Computed values

At the GLLB-SC level, AgGaSeTe in Cc (+2.4% biaxial strain in the (001) plane) shows an electron effective mass m* of 0.07 mₑ.